* an O vacancy in amorphous InGaZnO4 (cooled at 270 K/ps), 168-atom sample no. 3: HISS + transition-state theory with r2SCAN prefactors (remark: a learned potential made the glass; not checked against measurements; corrected for the glass's own relaxation) log10 of the diffusivity's Arrhenius prefactor in cm²/s (charge +2, 100 to 400 °C) -0.9
* O penetration into Ru(10-11), the most weakly bound atom of an adsorbed layer of 15.1 O atoms/nm² (10 per cell), with the others left on the surface, from its most stable site on the surface to that up to 2.15 Å deep: BEEF-vdW on rescaled rev-vdW-DF2 geometries (remark: not checked against measurements; a lower route may have been missed; the highest saddle may be that of a move along the surface) overall barrier (without zero-point energy) 2.22 eV
* SiO2/Si(001), Si dangling bond (backed by three Si, a centre of the Pb family) near the interface, 0.9 Å into the Si from interface 1, total charge -1, reaction: Si-H + H in a bond of the channel → bare Si + H2: HISS (remark: one path at one site in one model; the bonds that change differ from those named; the reactants have a lower arrangement; the same calculation in HSE06 missed its lab check) forward barrier 0.54 eV, reaction energy (final less initial state) -0.11 eV
* rhombohedral lithium niobate (space group No. 161), Rh_Li, with the pure elements as reservoirs: r2SCAN with HSE06 band edges (remark: not checked against measurements) formation energy with Fermi level in mid gap 2.53 eV, most stable charge with Fermi level in mid gap 2 e
* free-standing HfO2 slab (parent phase: polar orthorhombic Pca21, orientation: (101), cation layers: 8), polar axis c, at +1.5% biaxial strain, with 1 × (OH⁻ added on the positive face and H⁺ added on the negative face) per 37 Å² cell: one-shot HSE06 on r2SCAN+rVV10 orbitals and geometries (remark: not checked against measurements; the bare film is only metastable; sensitive to the arrangement of H) change in ionisation energy from the bare film (from the bulk band edge, mean of both faces) 0.21 eV
* w-aluminum nitride, Mo_Al, charge -1, spin 2, about C1 symmetry: DD-PBE0 on HSE06 geometries net spin on all the Al atoms 0.43 electrons, net spin on all the Mo atoms 2.86 electrons, net spin on all the N atoms 0.71 electrons
* clean Au(111), ordered monolayer of the carboxylic acid C12H24O2 (R-COOH → RCOO* + ½ H2, R = undecyl), 5.49 molecules per nm², 2 per cell: rev-vdW-DF2 (remark: not checked against measurements; without the herringbone reconstruction) reaction energy per molecule (from the uncoated surface and the gas, negative if favourable) -0.64 eV, reaction energy per area (from the uncoated surface and the gas, negative if favourable) -3.5 eV/nm², work function of the uncoated surface 5.47 eV
* bare Ta(110), ordered monolayer of the carboxylic acid C12H24O3 (R-COOH → RCOO* + ½ H2, R = 11-hydroxyundecyl), 3.72 molecules per nm², 2 per cell: r2SCAN+rVV10 on rev-vdW-DF2 geometries (remark: not checked against measurements) work function of the uncoated surface 5.01 eV